Computed values

When tetragonal PbHf3O8 (P-4m2) is calculated with HSE06, the computed least direct gap is 3.41 eV, the density is 8.33 g/cm³ and the energy above competing phases is 33 meV/atom.